DFT results

tetragonal CuNi₂Sn [#123] by TASK → electronic DOS in a window of about ±0.2 eV centered on the Fermi energy 0.455 states/eV per atom, mean magnitude of the group velocity on the Fermi surface 5.642 10⁵ m/s
MnNi5Ga4 [P4/mmm] by WC → electronic DOS in a window of about ±0.2 eV centered on the Fermi energy 0.528 states/eV per atom, spin polarization around the Fermi energy -11.00 %, maximum spin magnetic moment on a single atom 3.619 Bohr magnetons
tetragonal FeRh₂In₃ [#123] by SCAN (remark: not the ground state) → electronic DOS in a window of about ±0.2 eV centered on the Fermi energy 0.479 states/eV per atom, spin polarization around the Fermi energy -24.16 %, maximum spin magnetic moment on a single atom 2.375 Bohr magnetons
rhombohedral Sn₂Cd₂SeTe₃ [#166] by MS-B86bl → electronic DOS in a window of about ±0.2 eV centered on the Fermi energy 0.153 states/eV per atom
hexagonal NbCo₃B₂ [#191] by HSE12s → electronic DOS in a window of about ±0.2 eV centered on the Fermi energy 0.289 states/eV per atom
tetragonal Sr₂RhCdN [#123] by DFT (LDA) → electronic DOS in a window of about ±0.2 eV centered on the Fermi energy 0.379 states/eV per atom
cubic Ru₂NiAl [#225], (001)-plane biaxial strain: +0.5% by DFT-r2SCAN → electronic DOS in a window of about ±0.2 eV centered on the Fermi energy 1.098 states/eV per atom, mean magnitude of the group velocity on the Fermi surface 2.794 10⁵ m/s, energy relative to the unstrained structure 0.484 meV atom⁻¹, average in-plane stress (tensile positive) 1.306 GPa
FePd2Ni [P2/m], at 12 GPa by revTPSS → electronic DOS in a window of about ±0.2 eV centered on the Fermi energy 0.877 states/eV per atom, mean magnitude of the group velocity on the Fermi surface 3.286 10⁵ m/s, spin polarization around the Fermi energy -67.96 %, maximum spin magnetic moment on a single atom 3.013 Bohr magnetons
rhombohedral Au₂In₂SnSb [#160] by DFT-PBEsol → electronic DOS in a window of about ±0.2 eV centered on the Fermi energy 0.336 states/eV per atom, G_H 11.21 GPa, Young's modulus E in the Hill approximation 32.06 GPa, elastic stiffness c11 92.35 GPa, elastic stiffness c12 64.07 GPa, elastic stiffness c13 70.16 GPa
tetragonal WGa₂OF₅ [#107] by SOGGA11 (remark: doubtful: the average over energy may be far from the value at the Fermi level itself, and can even change the other way) → electronic DOS in a window of about ±0.2 eV centered on the Fermi energy 0.598 states/eV per atom
trigonal Hf₂W₇ [#164], (0001)-plane biaxial strain: -3% by DFT-r2SCAN → electronic DOS in a window of about ±0.2 eV centered on the Fermi energy 0.589 states/eV per atom, energy relative to the unstrained structure 31.36 meV atom⁻¹, average in-plane stress (tensile positive) -10.22 GPa
hexagonal Mn3Ge [P63/mmc], +0.75% uniaxial strain along [0001] by LAK → electronic DOS in a window of about ±0.2 eV centered on the Fermi energy 0.670 states/eV per atom, spin polarization around the Fermi energy -40.41 %, maximum spin magnetic moment on a single atom 3.639 Bohr magnetons; vs experiment: unstrained Mn3Ge (D0_19, P63/mmc): ordered moment = 2.4 μB (for Mn, 77 K, composition Mn3.4Ge)
hexagonal Sr₂PdLiAs₂ [#187] by DFT-PBEsol → electronic DOS in a window of about ±0.2 eV centered on the Fermi energy 0.568 states/eV per atom
InTe [Fm-3m], -2% uniaxial strain along [110] by r²SCAN+D3(BJ) → electronic DOS in a window of about ±0.2 eV centered on the Fermi energy 0.454 states/eV per atom, mean magnitude of the group velocity on the Fermi surface 9.912 10⁵ m/s, energy relative to the unstrained structure 2.221 meV atom⁻¹, uniaxial normal stress (compression negative) -1.077 GPa
orthorhombic Sr₄PdAu₃ [#25] by DFT-PBEsol → electronic DOS in a window of about ±0.2 eV centered on the Fermi energy 0.478 states/eV per atom
orthorhombic LaPdPb₂ [#63], lattice fixed to that of LaPdSn₂ by vdW-DF → electronic DOS in a window of about ±0.2 eV centered on the Fermi energy 0.471 states/eV per atom
IrSi2 [Fm-3m] by WC → electronic DOS in a window of about ±0.2 eV centered on the Fermi energy 0.326 states/eV per atom, mean magnitude of the group velocity on the Fermi surface 8.200 10⁵ m/s, G_H 24.07 GPa, Young's modulus E in the Hill approximation 69.30 GPa, elastic stiffness c11 208.9 GPa, elastic stiffness c12 181.7 GPa
rhombohedral Ni₂Cu₂Zn [#166] by DFT-r2SCAN → electronic DOS in a window of about ±0.2 eV centered on the Fermi energy 0.712 states/eV per atom, spin polarization around the Fermi energy -58.16 %, maximum spin magnetic moment on a single atom 0.685 Bohr magnetons
tetragonal Zr₄TaC₅ [#87] by DFT (LDA) → electronic DOS in a window of about ±0.2 eV centered on the Fermi energy 0.211 states/eV per atom
tetragonal BaCdPt [#129], (001)-plane biaxial strain: -1.2% by AM05 → electronic DOS in a window of about ±0.2 eV centered on the Fermi energy 0.347 states/eV per atom
monoclinic WTaMoNi₅ [#8] by DFT-r2SCAN → electronic DOS in a window of about ±0.2 eV centered on the Fermi energy 1.019 states/eV per atom
Hf3Sn2 [P4/mbm] by DFT-r2SCAN → electronic DOS in a window of about ±0.2 eV centered on the Fermi energy 0.642 states/eV per atom, G_H 67.64 GPa, Young's modulus E in the Hill approximation 170.9 GPa, elastic stiffness c11 216.5 GPa, elastic stiffness c12 77.61 GPa, elastic stiffness c13 85.45 GPa
tetragonal NiAgIr₆ [#123], lattice fixed to that of PtAgIr₆ by DFT-r2SCAN → electronic DOS in a window of about ±0.2 eV centered on the Fermi energy 0.983 states/eV per atom, spin polarization around the Fermi energy -25.75 %, G_H 116.3 GPa, Young's modulus E in the Hill approximation 302.8 GPa, elastic stiffness c11 373.2 GPa, elastic stiffness c12 192.4 GPa
cubic W₃Pt [#223], (001)-plane biaxial strain: -1% by TM → electronic DOS in a window of about ±0.2 eV centered on the Fermi energy 0.873 states/eV per atom, energy relative to the unstrained structure 7.125 meV atom⁻¹, average in-plane stress (tensile positive) -7.374 GPa